Compound & Symmetry & Case & Theory & Result \\
\hline
MnIrZn$_4$ & C2/m, #12 & ε_[100] = +1.5%, uniaxial & PBEsol+DMFT & highest long-lived on-site d-electron moment in the paramagnetic (PM) phase 3.341 Bohr magnetons; largest equal-time local magnetic moment of any d shell 3.488 Bohr magnetons \\
CsNaLiNiO2 & I-4m2 & - & PBEsol+DMFT & highest long-lived on-site d-electron moment in the paramagnetic (PM) phase 0.977 Bohr magnetons; largest equal-time local magnetic moment of any d shell 1.129 Bohr magnetons \\
V$_4$N & Pm-3m, #221 & lattice fixed to that of Mn$_4$N & PBEsol+DMFT & highest long-lived on-site d-electron moment in the paramagnetic (PM) phase 0.259 Bohr magnetons; largest equal-time local magnetic moment of any d shell 1.899 Bohr magnetons; quasiparticle mass renormalisation 1.286 \\
H$_4$MnAs$_3$NS$_6$ & R3, #146 & - & PBEsol+DMFT & highest long-lived on-site d-electron moment in the paramagnetic (PM) phase 4.810 Bohr magnetons; largest equal-time local magnetic moment of any d shell 4.830 Bohr magnetons \\